Crystal, Space group, Case, Theory, Remark, Result, lab value
Ba2N2H, C2/c, +2% biaxial strain in the (001) plane, DFT (PBEsol), without LO-TO splitting, highest zone-center phonon 1327 cm⁻¹, -
VRuNi2, P4/mmm, -, HSE06 hybrid DFT, -, elastic Debye temperature 527.3 K, -
orthorhombic CsPbBr3, Pnma, -, DFT (PBEsol), -, lowest optical phonon at the zone centre (negative if imaginary) 18.69 cm⁻¹; mean electronic relative permittivity 4.087; long-wavelength refractive index (mean over directions) 2.022, -
Ga3Al2P3As2, R3m, -, HSE06 hybrid DFT, -, calculated band gap 1.92 eV, -
nickel(II) sulfide, R-3m, -, BEEF-vdW, -, lowest optical phonon at the zone centre (negative if imaginary) 133.1 cm⁻¹, -
α-Cr2Ti, -, "+3% biaxial strain in the (001) plane, other dimensions held", HSEsol, without LO-TO splitting, highest zone-center phonon 370 cm⁻¹, -
CuAu-ordered AlGaAs2, -, -, DFT (PBEsol), -, volume 22.8 Å³ per atom, -
Sn3Si5, R3m, at 8 GPa, r2SCAN meta-GGA, without LO-TO splitting, highest zone-center phonon 509 cm⁻¹, -
Hf2N, Pnnm, -, DFT (PBEsol), -, "density of states within about 0.2 eV of the Fermi level 0.430 states/eV per atom; Drude plasma energy (mean over directions) 3.951 eV; resistivity times mean free path, ρλ (mean over directions) 15.31 10⁻¹⁶ Ω m²; energy relative to the P-3m1 structure -15.75 meV/atom", -
Ag8SF6, R-3, -, PBEsol+D3(BJ), doubtful: it includes the strain energy of another functional's geometry, formation energy -0.67 eV per atom, -
HgCd2MgSe4, I-42m, -2.4% biaxial strain in the (001) plane, DFT (PBEsol), -, lowest optical phonon at the zone centre (negative if imaginary) 30.94 cm⁻¹, -
K3BrI2, P-3m1, -, BLYP, -, volume 45.6 Å³ per atom, -
Ga4Se3S, P63mc, -, rVV10, -, elastic constant C13 12.38 GPa; elastic constant C33 39.12 GPa; elastic constant C44 8.60 GPa; Poisson's ratio (Hill average) 0.266, -
3R-molybdenum diselenide, R3m, -, DFT-LDA, -, formation energy -0.68 eV per atom, "MoSe2 (P63/mmc): formation enthalpy -234.4 kJ/mol (298 K, fluorine combustion calorimetry)"
Bi2Si2O7, C2/m, -, DFT (PBEsol), -, electron effective mass 0.72 electron masses, -
H2HgNCl, Pmma, -, r²SCAN+D3(BJ), -, volume 15.0 Å³ per atom, -
La3ScO, Pm-3m, -, WC, -, density of states within about 0.4 eV of the Fermi level 1.064 states/eV per atom, -
ZnGe4O9, C2, -, HSE06 hybrid DFT, without LO-TO splitting, highest zone-center phonon 945 cm⁻¹, -
B2NP, R3m, +1.5% biaxial strain in the (10-10) plane, HSE06 hybrid DFT, -, volume 8.9 Å³ per atom, -
TiHfSi2C4, P3m1, -, MS0, -, electron effective mass 0.64 electron masses, -
HgCdSb4S8, C2/m, -, PET-OMat-S+D3(BJ) (machine-learned potential), -, formation energy -0.39 eV per atom, -
SrGeSeO6, P312, -, evGW0@r²SCAN, -, calculated band gap 5.93 eV, -
WLiRbO4, I-4, -, DFT (PBEsol), -, volume 18.6 Å³ per atom, -
Ti5VAl2C4, P3m1, -, r2SCAN meta-GGA, -, density 4.400 g/cm³; mean distance to the nearest neighbour 2.204 Å; lattice constant a 3.044 Å; lattice constant c 18.45 Å; mean distance from the V site to its 3 nearest neighbours 2.019 Å, -